| Compound | Symmetry | Method | Result |
|---|---|---|---|
| tetragonal OsMoTa6 | I4/mmm | r2SCAN | unscreened Drude ħω_p 6.34 eV; minimum unscreened ħω_p over polarizations 5.20 eV; lowest-energy plasmon 23.42 eV; plasmonic figure of merit −ε′/ε″ at 633 nm 0.07; α_s (opaque sample) 39 %; visible light transmittance of a 10 nm film 23 % |
| Mg2ZnSi2 | P-1 | r2SCAN | unscreened Drude ħω_p 3.29 eV; minimum unscreened ħω_p over polarizations 2.58 eV; lowest-energy plasmon 14.74 eV; α_s (opaque sample) 45 %; visible light transmittance of a 10 nm film 14 %; width of the photon-energy range with hyperbolic dispersion 0.00 eV |